Simulation summary

HfPd2Cu intermetallic (I4/mmm) by r²SCAN => elastic stiffness constant C11 229 GPa, elastic stiffness constant C12 163 GPa, elastic stiffness constant C13 145 GPa, elastic stiffness constant C33 266 GPa, elastic stiffness constant C44 82.9 GPa, elastic stiffness constant C66 113 GPa
Mg3Fe4Mo6O24 (magnesium iron molybdenum oxide) (P-1) by r2SCAN+U => hole effective mass along a direction 10° from [111] 17 m₀, hole mass m_h at 15° off the b-axis 34 m₀
LaPd2Sb (lanthanum palladium antimonide) (R-3m) by r²SCAN => real part of the relative permittivity at 633 nm -2.3, imaginary part of the dielectric constant at a wavelength of 633 nm 8.3
Ca2AuZn2As3 (calcium gold zinc arsenide) (P63/mmc) by r²SCAN => real part of the relative permittivity at 633 nm 16, imaginary part of the dielectric constant at a wavelength of 633 nm 2.9
MgSn3Se4 (magnesium tin selenide) (R-3m) by r2SCAN+rVV10 => CIE L* 80, a* (CIELAB colour) -4, CIELAB b* (+ yellow, − blue) -2, metric chroma C*_ab 5
Cs2NaPu3O12 (cesium sodium plutonium oxide) (R-3m) by r²SCAN => ab-plane hole mass 6.9 m₀, hole mass parallel to the c-axis 7.6 m₀
SmB6O8[B(OH)3](OH)5 (P-1) by r2SCAN+rVV10 => elastic stiffness constant C45 -0.5 GPa, elastic stiffness constant C46 3.7 GPa, elastic stiffness constant C56 4.8 GPa
NiPd4Ag intermetallic (P4/mmm) by r²SCAN => real part of the relative permittivity at 633 nm -12, imaginary part of the dielectric constant at a wavelength of 633 nm 17